Calculated properties

ordered K₀.₅Li₀.₅TaO₃ (R3); GLLB-SC; conduction-band effective mass: 0.76 m_0
10H-silicon carbide (P3m1); DFT-PBE; conduction-band effective mass: 0.49 m_0; vs experiment: SiC (α, wurtzite, P63mc): electron mass = 0.6 m_e
GaAlO₃ (R3c); DFT (LDA); conduction-band effective mass: 0.32 m_0
indium monosulfide (InS) (C2/m); PBE+D3(BJ); conduction-band effective mass: 0.27 m_0; vs experiment: InS (orthorhombic, Pnnm): electron mass = 0.4 m_e